| formula | symmetry | theory | remark | formation energy [eV/atom] |
|---|---|---|---|---|
| Ga₄NPAs₂ | I4̄2m, no. 121 | WC | doubtful: it includes the strain energy of another functional's geometry | -0.27 |